First-principles data

gaseous MgS, name: magnesium monosulfide
functional: ωB97X-D3(BJ)
internuclear separation R(Mg–S): 2.119 Å

gaseous Mg(SH)2
functional: PBE0-D3(BJ)
Mg-L bond length (L bound through S): 2.284 Å
intrinsic atomic orbital partial charge on the central magnesium: 1.47 e
Bader charge of the central Mg atom: 1.60 e